Calculated properties

FeRh4RuTi6 (I4/mmm) was studied in r2SCAN+rVV10, where its D(E) averaged from about 0.4 eV below to about 0.4 eV above EF equals 0.842 states/eV per atom and its energy relative to the composition-weighted average of Ti3FeRh2 and Ti3RuRh2 in their P4/mmm forms equals 6.271 meV atom⁻¹.
AlSnZnZr (Pmmm) was studied in HSE06, where its D(E) averaged from about 0.2 eV below to about 0.2 eV above EF equals 0.333 states/eV per atom and its average electron speed at the Fermi level equals 7.026 10⁵ m/s.
Within LDA, Hg4MgS3Te2 (R3m) is found to have a formation energy from the elements of -0.31 eV/atom.
Heusler AlRu2Ti (Fm-3m) was studied in PBEsol, where its D(E) averaged from about 0.2 eV below to about 0.2 eV above EF equals 0.910 states/eV per atom and its average electron speed at the Fermi level equals 3.432 10⁵ m/s.
Within HSE06, GaKSi (P63/mmc) is found to have a mean atomic volume of 27.4 Å³/atom.
Within WC, Lu2ScZrP4 (P2/m) is found to have a D(E) averaged from about 0.2 eV below to about 0.2 eV above EF of 0.223 states/eV per atom.
CdMg2O4Zn (P-4m2) (-1% uniaxial strain along [001]) was studied in LDA, where its calculated band gap equals 1.34 eV.
CuLuSe2 (P3m1) was studied in PET-MAD-S 1.6 (machine-learned potential) (remark: without LO-TO splitting), where its top zone-centre optical mode equals 231 cm-1.